## BaCaMg2Ge2 (P-3m1)
r²SCAN results
resistivity times mean free path along worst axis: 124 ×10⁻¹⁶ Ω m²

## tetragonal ScMg<sub>2</sub>CBi (P4/mmm)
r²SCAN results
resistivity times mean free path along worst axis: 102 ×10⁻¹⁶ Ω m²

## YAl (Cmcm)
r²SCAN results
resistivity times mean free path along worst axis: 44.6 ×10⁻¹⁶ Ω m²

## Rh3IrPt4 (I4/mmm)
r²SCAN results
resistivity times mean free path along worst axis: 4.37 ×10⁻¹⁶ Ω m²